DFT (r2SCAN) predicts that Pb3S2Se (P31m) has a hole mass (harmonic mean over directions) of 0.256 m_e.
GLLB-SC predicts that Ga5 In1 N6 (R3, no. 146) has a hole mass (harmonic mean over directions) of 0.402 m_e.
DFT (PBE) gives InAlO3 (R32) (-2.4% biaxial strain in the (10-10) plane) (remark: doubtful) a hole mass (harmonic mean over directions) of 1.590 m_e.
PBEsol+D3 predicts that Cd1 Mg2 O4 Sn1 (Pm, no. 6) (at 2 GPa) (remark: doubtful: it relaxed to a cell whose proportions differ from the given one's by over 8%) has a hole mass (harmonic mean over directions) of 0.414 m_e.
DFT (PBEsol) predicts that Ge3Si3N8 (Pm) (-1.5% biaxial strain in the (001) plane) (remark: doubtful) has a hole mass (harmonic mean over directions) of 7.769 m_e.
DFT (PBE) predicts that InScN2 (P3m1) (on the lattice of InAlN2) (remark: doubtful) has a hole mass (harmonic mean over directions) of 0.931 m_e.
GLLB-SC gives Cd2ZnSeTe2 (Imm2) (+3% biaxial strain in the (100) plane, other dimensions held) a hole mass (harmonic mean over directions) of 0.172 m_e.
PBE+D2 predicts that ScGe2SbTe5 (P3m1) (+0.5% uniaxial strain along [11-20]) has a hole mass (harmonic mean over directions) of 0.115 m_e.
DFT (r2SCAN) gives zinc pyroarsenate (C2/m, no. 12) a hole mass (harmonic mean over directions) of 1.858 m_e.
BLYP gives O6 Pb1 Sr1 Ti2 (Amm2, no. 38) a hole mass (harmonic mean over directions) of 0.647 m_e.
DFT (PBE) gives chalcopyrite magnesium silicon nitride a hole mass (harmonic mean over directions) of 1.458 m_e.
DFT (PBE) predicts that Be1 P2 S1 Sc2 (P-6m2, no. 187) (at 3 GPa) (remark: doubtful: the gap is so narrow that the bands may be inverted) has a hole mass (harmonic mean over directions) of 0.373 m_e.
DFT (PBE) gives 10H-zinc(II) sulfide (P63mc, no. 186) (-1.5% biaxial strain in the (10-10) plane) a hole mass (harmonic mean over directions) of 0.393 m_e, an energy relative to the unstrained cell of 3.899 meV/atom and a mean in-plane stress, positive in tension of -1.971 GPa. In experiments on unstrained ZnS (phase not stated), the hole mass is 0.58 m_e.
LAK predicts that P2S5 (Fdd2) (remark: doubtful) has a hole mass (harmonic mean over directions) of 1.508 m_e.
DFT (PBE) gives Si2P2O (Cmc21) (+2% biaxial strain in the (001) plane, other dimensions held) a hole mass (harmonic mean over directions) of 0.962 m_e, an energy relative to the unstrained cell of 5.474 meV/atom and a mean in-plane stress, positive in tension of 2.283 GPa.
mBJ predicts that cubic PbTiO3 (Pm-3m) has a hole mass (harmonic mean over directions) of 0.543 m_e.